Calculated properties

Compound & System & Method & Remark & Transition-state H–C distance (reacting atoms) [Å] & Transition-state Ru–O distance (reacting atoms) [Å] & Transition-state O–H distance (reacting atoms) [Å] & Shortest of the 5 reacting Ru–C distances at the transition state [Å] & TS Ru–C distance (reacting, longest of 5) [Å] \\
\hline
OH-terminated amorphous SiO$_{2}$ (4.1 OH nm⁻²) & reaction O-H* + Ru(EtCp)2 → O-Ru(EtCp)* + EtCpH (Ru(EtCp)2 = bis(ethylcyclopentadienyl)ruthenium) at a full inhibitor layer of tris(dimethylamino)(methyl)silane (bound by SiMe(NMe2)3 + H* → SiC5H15N2* + C2H7N; 1.4 per nm²), 1.45 nm² of surface per supercell & r2SCAN+rVV10 & one patch of a glass that a learned potential made; the slab has a lower form & 1.36 & 2.26 & 1.22 & 2.18 & 2.93 \\